Calculated properties

Calculations on gaseous InCl2(OSiMe3) (name: dichloro(trimethylsiloxo)indium) with ωB97M-V//ωB97X-D3(BJ) yield a weight of In-centered 5s orbitals in the relaxed anion's excess-electron orbital of 39 %, a weight of In-centered 5p orbitals in the relaxed anion's excess-electron orbital of 26 %, a weight of Cl-centered 3p orbitals in the relaxed anion's excess-electron orbital of 22 %, a weight of O-centered 2p orbitals in the relaxed anion's excess-electron orbital of 5 %, a portion of the geometry-optimised anion's extra-electron orbital falling outside the shells occupied in the free atoms of 6 % and a r_rms (added-electron orbital, anion at its optimized geometry) of 2.1 angstrom.
With ωB97M-V//ωB97X-D3(BJ), we obtain for gaseous InCl(OiPr) (name: chloro(isopropoxo)indium) a weight of In-centered 5s orbitals in the relaxed anion's excess-electron orbital of 45 %, a weight of In-centered 5p orbitals in the relaxed anion's excess-electron orbital of 18 %, a weight of O-centered 2p orbitals in the relaxed anion's excess-electron orbital of 15 %, a weight of Cl-centered 3p orbitals in the relaxed anion's excess-electron orbital of 14 % and a r_rms (added-electron orbital, anion at its optimized geometry) of 2.2 angstrom.